Pb4Cd2Se3Te3 in Cm
functional: LDA
formation energy from the elements: -0.38 eV atom⁻¹

Cu5Sr in F-43m, No. 216
functional: HSE06
theoretical band gap Eg: 0.00 eV

CuSe2Zr in P-3m1, No. 164, on the lattice of LiZrSe2
functional: r2SCAN-L
average DOS within approximately ±0.2 eV of the Fermi level: 0.453 states/eV per atom
Fermi-surface average of vF: 4.598 10⁵ m/s

AgAs3O6 in P2/m
functional: HSE06
atomic volume: 13.4 A^3/atom